r²SCAN+U run on YFeWO6 in Pna21 finished: G = 90 GPa, modulus of elasticity in tension = 232 GPa
DFT-r2SCAN run on Zr₂Ni₂Sn in P4₂/mnm, no. 136 finished: G = 69 GPa, modulus of elasticity in tension = 178 GPa
DFT-r2SCAN run on monoclinic zirconium molybdate in C2/c, no. 15 finished: G = 42 GPa, modulus of elasticity in tension = 111 GPa
r²SCAN+rVV10 run on BaCaY2F10 in Cc finished: G = 38 GPa, modulus of elasticity in tension = 100 GPa
r²SCAN+U run on FeB₄O₇ in Fdd2, no. 43 finished: G = 141 GPa, modulus of elasticity in tension = 352 GPa
r²SCAN+rVV10 run on MgNiF₆ in R-3, no. 148 finished: G = 42 GPa, modulus of elasticity in tension = 100 GPa
DFT-r2SCAN run on SrUPt₂ in Pmmn, no. 59 finished: G = 29 GPa, modulus of elasticity in tension = 76 GPa
r²SCAN+rVV10 run on Rh₂SnTe in P2₁, no. 4 finished: G = 31 GPa, modulus of elasticity in tension = 87 GPa
DFT-r2SCAN run on Mg₂₂Ti₆O₂₇ in P2/m, no. 10 finished: G = 136 GPa, modulus of elasticity in tension = 323 GPa
r²SCAN+rVV10 run on CuIn₃Se₅ in P2₁, no. 4 finished: G = 18 GPa, modulus of elasticity in tension = 46 GPa
DFT-r2SCAN run on Ca₂Ta₃N₆ in C2/m, no. 12 finished: G = 124 GPa, modulus of elasticity in tension = 304 GPa
r²SCAN+U run on Ag₂Ru₂O₇ in Fd-3m, no. 227 finished: G = 90 GPa, modulus of elasticity in tension = 229 GPa